Calculated properties

Formula & Symmetry & Functional & Bulk elastic modulus [GPa] \\
\hline
TiV₂N & P4/nmm & DFT-PBEsol & 229 \\